* a-InGaZnO (In:Ga:Zn = 2:1:2), O atom (of a hydroxyl; neighbours In at 2.10 Å (which has 6 O), Zn at 2.15 Å (5 O), In at 2.38 Å (5 O); H at 1.003 Å; 1.0 Å from the defect) at an O vacancy holding two H (charge +2; as one H on metal and a hydroxyl; the missing O was bonded to 2 In and 2 Zn; nearest metals In at 2.2 Å, In at 2.6 Å, Zn at 2.7 Å, Zn at 3.0 Å and In at 3.8 Å): HSE06 ΔSCF on r2SCAN geometries (remark: a learned potential made the glass; the structure isn't a minimum in HSE06; without the cell's charged background, about 0.2 eV higher per unit of positive charge) oxygen 1s core-level binding energy minus its mean value in the film without defects 1.05 eV
* rutile SnO2 (P4_2/mnm, tetragonal), complex of N on the O site and a H interstitial, charge 0, atom: O with 3 Sn at 2.04 to 2.08 Å, 2.7 Å from the defect: HSE06 ΔSCF on r2SCAN geometries (remark: such values missed their lab check) binding-energy shift of the O 1s photoemission peak from its position in the defect-free material -0.16 eV
* amorphous In-Zn oxide (In:Zn = 2:1), O atom (neighbours In at 2.01 Å (which has 4 O), In at 2.07 Å (6 O), In at 2.14 Å (5 O)), defect-free, quenched sample 2: r2SCAN ΔSCF (remark: not checked against measurements; a learned potential made the glass) oxygen 1s core-level binding energy minus its mean value in the film without defects -0.03 eV
* amorphous In-Ga-Zn oxide (In:Ga:Zn = 1:1:2), O atom (neighbours Ga at 1.83 Å (which has 4 O), Ga at 1.84 Å (4 O), In at 2.32 Å (5 O); 2.65 Å from the defect) at interstitial H (charge -1; as H on metal; nearest metals Zn at 1.7 Å, In at 1.9 Å, Zn at 3.2 Å, Ga at 3.3 Å and Ga at 3.3 Å): HSE06 ΔSCF on r2SCAN geometries (remark: not checked against measurements; a learned potential made the glass; usually not the lowest form at this charge; without the cell's charged background, about 0.2 eV higher per unit of positive charge) oxygen 1s core-level binding energy minus its mean value in the film without defects 0.19 eV
* amorphous InGaZnO4 (cooled at 270 K/ps), O atom (of a hydroxyl; neighbours Ga at 2.00 Å (which has 4 O), Zn at 2.04 Å (4 O), Zn at 2.10 Å (4 O); H at 0.983 Å; 0.98 Å from the defect) at interstitial H (charge +1; as a hydroxyl; nearest metals Ga at 2.4 Å, Zn at 2.4 Å, Zn at 2.6 Å, Zn at 2.9 Å and Zn at 3.2 Å): LAK ΔSCF on r2SCAN geometries (remark: a learned potential made the glass; without the cell's charged background, about 0.2 eV higher per unit of positive charge) oxygen 1s core-level binding energy minus its mean value in the film without defects 2.12 eV
* bare monoclinic ZrO2(-111), O atom (bonded to H and C, and to Zr of the surface; donating an H bond to O) of intact adsorbed hexafluoroacetylacetone (enol), coverage 0.75 per nm²: HSE06 ΔSCF on r2SCAN+rVV10 geometries (remark: not checked against measurements; at best metastable, as a reacted form is lower) core-level O 1s binding-energy shift (relative to O bonded to H and C in gaseous Hhfac) -1.98 eV
* amorphous SiO2 with 4.1 Si-CH3 per nm², O atom (in CO2; bonded to C) of reacted CO2 (turned into C2H3O2 (with CH3 from the slab, on Si)), coverage 0.69 per nm²: PBEsol ΔSCF on r2SCAN+rVV10 geometries (remark: not checked against measurements; one small patch, and a learned potential made the glass; other products may be lower) ΔBE(O 1s) vs. O bonded to C in CO2(g) -4.48 eV
* HfZrO4 (hafnium zirconium oxide) (Pc, monoclinic), complex of C on the O site and a H interstitial, polar orthorhombic phase, Hf and Zr in alternate (001) planes, charge -1, on the O site with 2 Hf at 2.12 to 2.24 Å and 2 Zr at 2.15 to 2.26 Å, atom: O with 2 Hf at 2.08 to 2.21 Å, 2 Zr at 2.19 to 2.33 Å and 1 C at 2.62 Å, 2.3 Å from the defect: HSE06 ΔSCF on r2SCAN geometries (remark: such values missed their lab check) O 1s core-level shift relative to the same site in the perfect crystal -0.43 eV, O 1s core-level binding energy shift relative to the average over O sites in the perfect crystal -0.18 eV
* clean Si0.5Ge0.5(100)-p(2×2) with buckled dimers, O atom (in ClMoO2; bonded to Mo, and to Si of the surface) of reacted MoO2Cl2 (split into ClMoO2 (on Ge and Si) and Cl (on Si)), surface coverage 0.82 nm⁻²: HSE06 ΔSCF on r2SCAN+rVV10 geometries (remark: not checked against measurements; one random arrangement of the alloy; other products may be lower; less sure, as electrons probably drifted into a level that the hole pulls down) ΔBE(O 1s) vs. O bonded to Mo in MoO2Cl2(g) -2.56 eV
* β-Si3N4 (P6_3/m, hexagonal), complex of C on the Si site and an O interstitial, charge -2, atom: O with 1 C at 1.23 Å, part of the defect: HSE06 ΔSCF on r2SCAN geometries (remark: such values missed their lab check) ΔEB(O 1s) relative to O_N (q = +1) -4.08 eV
* amorphous HfO2 on amorphous SiO2, O atom (bonded to 1 Si at 1.63 Å and 2 Hf at 2.13 to 2.20 Å; 4.6 Å from the defect's centre; 1.0 Å into the amorphous HfO2 from the interface) at an O vacancy (charge -1; spin moment 1 μB; 3.1 Å into the amorphous SiO2 from the interface) in a stack: HSE06 ΔSCF (remark: atoms' shifts narrowly missed their lab check; one small model of the interface; the mean of any spin-split line) ΔBE (O 1s, same atom, with defect minus without) -0.35 eV
* OH-terminated amorphous HfO2 (6.7 OH nm⁻²), O atom (in ClMoO2; bonded to Mo, and to Hf of the surface) of the adsorbed product of the step O-H* + MoO2Cl2 → O-MoO2Cl* + HCl, surface coverage 0.84 nm⁻²: HSE06 ΔSCF on r2SCAN+rVV10 geometries (remark: not checked against measurements; one small patch, and a learned potential made the glass; the product may have lower forms) ΔBE(O 1s) vs. O bonded to Mo in MoO2Cl2(g) -3.42 eV
* ZnO (zinc oxide), complex of S on the O site and a Zn vacancy, charge 0, atom: O with 1 S at 1.76 Å and 3 Zn at 2.07 to 2.18 Å, 1.7 Å from the defect: PBEsol ΔSCF on r2SCAN geometries (remark: such values missed their lab check) binding-energy shift of the O 1s photoemission peak from its position in the defect-free material 1.23 eV
* a-InGaZnO (In:Ga:Zn = 4:1:1), O atom (neighbours Ga at 1.86 Å (which has 4 O), Zn at 2.01 Å (4 O), In at 2.14 Å (5 O), In at 2.28 Å (5 O); 2.78 Å from the defect) at an O vacancy holding one H (charge +1; as H on metal; the missing O was bonded to 3 In and 1 Ga; nearest metals In at 2.2 Å, In at 2.2 Å, In at 2.3 Å, Ga at 2.4 Å and In at 3.1 Å): HSE06 ΔSCF on r2SCAN geometries (remark: not checked against measurements; a learned potential made the glass; without the cell's charged background, about 0.2 eV higher per unit of positive charge) oxygen 1s core-level binding energy minus its mean value in the film without defects 0.41 eV
* rutile GeO2 (P42/mnm), N on O's site next to a vacancy of O, charge +1, atom: O with 3 Ge at 1.76 to 1.87 Å, 3.9 Å from the defect: HSE06 ΔSCF on r2SCAN geometries (remark: such values missed their lab check) binding-energy shift of the O 1s photoemission peak from its position in the defect-free material 1.01 eV
* amorphous SiO2 on amorphous InGaZnO4 (model 2), O atom (bonded to 1 Si at 1.65 Å and 2 In at 2.14 to 2.17 Å; 0.4 Å into the amorphous SiO2 from the interface) in a stack: r2SCAN ΔSCF on HSE06 geometries (remark: atoms' shifts narrowly missed their lab check; one small model of the interface; includes this model's interface dipole) O 1s core-level shift with respect to the mean binding energy in the a-InGaZnO4 interior 1.60 eV